When the reaction Zr(N(CH3)2)4(g) + 3/2 [Al(N(CH3)2)3]2(g) → ZrAl3(s) + 13 CH3NCH2(g) + 13/2 H2(g) is calculated with rev-vdW-DF2 (remark: this method missed its lab check, putting depositions too far uphill), the electronic reaction energy ΔE$_{r}$ is 20.45 eV, the free energy of reaction, ΔG$_{r}$, at 200 °C and a partial pressure of 1 bar for each gas is 5.85 eV, the free energy of reaction, ΔG$_{r}$, at 300 °C and a partial pressure of 1 bar for each gas is 3.30 eV and the free energy of reaction, ΔG$_{r}$, at 400 °C and a partial pressure of 1 bar for each gas is 0.74 eV.
When the Sr–Sr complex (SrHf–SrHf) in HfO$_{2}$ (Pca2$_{1}$) (charge -1, spin 1/2, about C1 symmetry, nucleus: Sr with 8 O at 2.33 to 2.96 Å, part of the defect, 2.33 Å from the atom with the most spin) is calculated with HSE06 hybrid DFT (remark: the electron may be partly the host's own), the ⁸⁷Sr QCC (eQV_zz/h) is -84.2 MHz, the EFG asymmetry (V$_{xx}$ − V$_{yy}$)/V$_{zz}$ is 0.60, the integrated spin magnetization in the atom's Voronoi volume is 0.023 electrons, the PAW-sphere s spin population of the atom is 0.007 electrons, the p-projected spin magnetization within the atom's PAW sphere is 0.013 electrons and the d-orbital spin population in the atom's PAW sphere is 0.015 electrons.